Calculated properties

compound & space group & case & method & remark & result \\
\hline
orthorhombic ScInS$_3$ & Cmc2$_1$, #36 & - & optB86b-vdW & - & crystal density 3.66 g/cm³; energy above the convex hull of competing phases 51 meV atom⁻¹ \\
rhombohedral ordered CdTe$_{0.25}$S$_{0.75}$ (11$\bar{2}$0) & R3m, #160 & - & r²SCAN+rVV10 & - & E$_{vac}$ − E$_{CBM}$ (semilocal DFT) 4.87 eV; ionisation potential from a semi-local functional 5.08 eV \\
tetragonal PtSe & P4$_2$/mmc, #131 & - & RPBE & −1.10 eV on another face & RPBE E$_{ad}$(CO) -1.56 eV \\
rhombohedral Hf$_8$Nb$_{24}$BC$_{32}$ & R3m, #160 & no spin & r2SCAN & - & heat of formation -0.69 eV/atom \\
chalcopyrite zinc tin phosphide & I$\bar{4}$2d, #122 & - & the study of doping limits (r²SCAN+rVV10, against HSE06's band edges) & - & p-type doping limit relative to the valence band maximum -0.02 eV; upper limit of the Fermi level under n-type doping, measured down from the CBM 0.29 eV \\
triclinic BaSrLaBiO$_6$ & P$\bar{1}$, #2 & - & HSE06 & - & calculated E$_g$ (direct) 3.86 eV \\
orthorhombic Sc$_2$Zn$_2$Al (0 2 1) & Cmmm, #65 & - & r2SCAN & - & surface formation energy 1.44 J/m² \\
RuMo2Se4 & P-1 & - & DD-RSH-CAM with spin-orbit coupling & - & calculated DD-RSH-CAM minimum direct gap minus fundamental gap 0.00 eV \\
trigonal tin ditelluride (01$\bar{1}$2) & P$\bar{3}$m1, #164 & - & r²SCAN+rVV10 & - & surface formation energy 0.24 J/m² \\
MnCoAl2 & P4/mmm & (110) surface & r2SCAN & - & ΔE$_{ads}$ of undissociated N$_2$ at the r²SCAN level -0.24 eV \\
In3VO6 & Ia-3 & (111) surface, on: anion & r²SCAN+U & - & ΔE_H* (anion site) -0.70 eV \\
monoclinic Ag$_8$Hg$_4$Ge$_3$VO$_{16}$ & Cm, #8 & - & r2SCAN & - & crystal density 7.44 g/cm³; energy above the convex hull of competing phases 72 meV atom⁻¹; E$_{coh}$ 3.60 eV/atom; D(E$_F$) 0.05 per eV per atom \\